- a free-standing (111) film of 4 cation layers cut from cubic (Fm-3m) HfO2, bare, held to its symmetry: r²SCAN+rVV10 (remark: not checked against measurements; keeps its phase only while its symmetry is held) surface stress along the cell's 7.13 Å edge (positive if tensile) 6.19 N/m, surface stress perpendicular to the cell's 7.13 Å edge (positive if tensile) 6.18 N/m, magnitude of the shear surface stress along the cell's 7.13 Å edge 0.01 N/m